First-principles data

* MnCo4Pt (space group P2/m), +4.5% uniaxial strain along [100]: r2SCAN meta-GGA net magnetic moment 1.88 μB per atom
* Co2AgAl4 (space group R-3m), spins ferromagnetic: r2SCAN meta-GGA net magnetic moment 0.25 μB per atom
* tetragonal Pd<sub>3</sub>MnLa<sub>2</sub>P<sub>4</sub> (space group P-4m2): DFT (PBEsol) (remark: not the ground state) net magnetic moment 0.34 μB per atom
* tetragonal CdNiPt<sub>4</sub> (space group P4/mmm): MS-B86bl (remark: doubtful) net magnetic moment 0.28 μB per atom
* orthorhombic NiPtFe<sub>4</sub> (space group Cmmm), +0.8% biaxial strain in the (001) plane: MVS net magnetic moment 2.09 μB per atom
* orthorhombic V<sub>2</sub>MgO<sub>5</sub> (space group Cmcm), +1.2% uniaxial strain along [001]: HSE06 hybrid DFT net magnetic moment 0.25 μB per atom
* rhombohedral AgSmO<sub>2</sub> (space group R-3m): DFT (PBEsol) net magnetic moment 1.25 μB per atom
* trigonal Mn<sub>2</sub>PbF<sub>6</sub> (space group P-31m): DFT-LDA net magnetic moment 1.11 μB per atom
* calcite-type manganous carbonate: mBJ net magnetic moment 0.00 μB per atom
* monoclinic MoLi<sub>2</sub>K<sub>2</sub>O<sub>4</sub> (space group C2/m): DFT (PBEsol) net magnetic moment 0.22 μB per atom
* cubic vanadium(II) sulfide (space group Fm-3m): vdW-DF-cx (remark: not the ground state) net magnetic moment 1.38 μB per atom
* Re3Fe7Ni2Pd2 (space group P4mm), on the lattice of Mn3Fe7Ni2Pd2: DFT (PBEsol) net magnetic moment 0.98 μB per atom